crystal & symmetry & system & theory & remark & stretching force constant between Nb and Ge (the nearest Ge among the neighbors of Nb and of its starting site) [eV/Å²] & stretching force constant between Nb and Ge (the 2nd to 3rd nearest Ge among the neighbors of Nb and of its starting site) [eV/Å²] & stretching force constant between Nb and Ge (the 4th to 6th nearest Ge among the neighbors of Nb and of its starting site) [eV/Å²] & stretching force constant between Nb and Ge (the 7th to 8th nearest Ge among the neighbors of Nb and of its starting site) [eV/Å²] & stretching force constant between Nb and Ge (the 9th nearest Ge among the neighbors of Nb and of its starting site) [eV/Å²] & stretching force constant between Nb and Ge (the 10th nearest Ge among the neighbors of Nb and of its starting site) [eV/Å²] \\
\hline
diamond-cubic Ge & Fd-3m & Nb on Ge's site, charge +1, Nb relaxed off the site, like an interstitial beside a vacancy & PBEsol & rough, as its electronic state depends on the k-points; the host's gap nearly or wholly closes in this functional; rough, as an atom is too loosely held to be harmonic; the force constants are rough; sensitive to a small gap between the defect's levels & 7.8 & 5.8 & 4.8 & 1.8 & 1.6 & 0.4 \\